According to PBEsol+DMFT, PrRhNiSnSb [P4/nmm] has a largest lasting moment of a d shell in the paramagnet of 0.118 μB, a largest instantaneous moment of a d shell of 1.173 μB and a mass enhancement of the quasiparticles of 1.123. At the HSE12s level, tetragonal Ba2S6SnTi [P4mm, tetragonal] shows a theoretical band gap of 0.60 eV. According to GGA-PBEsol, tetragonal IrTi8 [I4/mmm, tetragonal] has a volume of 15.9 Å³ per atom. According to vdW-DF2, C22H18B2 [P21/c] (remark: doubtful) has a mean electron mass of 2.21 electron masses. At the HSEsol level, Na2ZnBr4 [Cmmm] shows a theoretical band gap of 4.37 eV. At the r²SCAN level, monoclinic Cd4S3Se3Zn2 [C2/m, monoclinic] shows a theoretical band gap of 0.00 eV. According to r²SCAN, orthorhombic CoCuO4 [Cmmm, orthorhombic] has an energy of formation of -0.66 eV per atom. According to vdW-DF3-opt2, monoclinic C18H8N4O2 [C2/m, monoclinic] (at a pressure of 4 GPa) has a theoretical band gap of 1.06 eV.